Computed values

DFT-PBE run on In2MnFeO6 in P-6m2, neutral O interstitial, 30-atom cell (remark: not the ground state) finished: max. displacement of host atoms = 0.304 Å
MACE-MPA-0 (machine-learned potential) run on Be2Ir4GaAl in R-3m, Ge substituting for Al, 1 in 4 finished: substitution energy = 1.4 eV
PET-MAD-S 1.6 (machine-learned potential) run on RuCu₂Al₆ in P3̄m1, neutral Al antisite on the Ru site, 36-atom supercell, elemental reference states finished: ΔE_f = 1.5 eV
DFT-r2SCAN run on ZrPtSi2 in Pmma, neutral Zr-on-Pt antisite, 32-atom cell finished: average DOS within approximately ±0.4 eV of the Fermi level = 0.443 states/eV per atom